Calculated properties

DFT-HSE06 predicts that Cu3NO3Se (space group R3c, rhombohedral) has a computed bandgap energy of 1.72 eV. DFT (LDA) gives InHf3N (space group Pm-3m, cubic) a computed bandgap energy of 0.00 eV.